DFT results

[AM05] rock-salt SrSe, (001)-plane biaxial strain: -2.4%: energy relative to the unstrained structure = 12.94 meV atom⁻¹, mean in-plane stress σ∥ (positive = tensile) = -3.116 GPa
[PET-OMAD-S (machine-learned potential)] SrPd4Ag (space group F-43m): atomic volume = 17.8 Å3/atom